Computed values

PBE gives CoFe [C2/m] an electronic DOS in a window of about ±0.4 eV centered on the Fermi energy of 0.815 states/eV per atom, a spin polarization near the Fermi level of -56.51 %, a largest local spin magnetic moment μ_spin of 2.664 μB and a total-energy difference E − E(ordered P21/m) of -13.20 meV/atom. When CoFe (Pm-3m) is measured, the ordered moment is 2.9 μB (for Fe, ordered alloy, neutron diffraction and magnetometer).